Simulation summary

Compound; System; Method; Remark; Result
slab model of the monoclinic Hf0.5Zr0.5O2 (110) surface (P21/c, free-standing, 8 cation layers); interleaved Hf and Zr planes, top and bottom surfaces each with 1 H2O adsorbed per 38 Å² cell; r2SCAN+rVV10; "not checked against measurements; sensitive to the arrangement of H"; expansion (+) or contraction (−) of the 7–8 cation layer spacing relative to bulk (numbering starts at the face with the higher vacuum level) -10.9 %
a free-standing (101) film of 8 cation layers cut from polar orthorhombic (Pca21) HfO2; polar axis c, in-plane lattice relaxed, with areas as cut, with 1 × (OH⁻ added on the positive face and H⁺ added on the negative face) per 36 Å² cell; r2SCAN+rVV10; not checked against measurements; (d_7,8 − d_bulk)/d_bulk for cation planes numbered from the +P face -10.0 %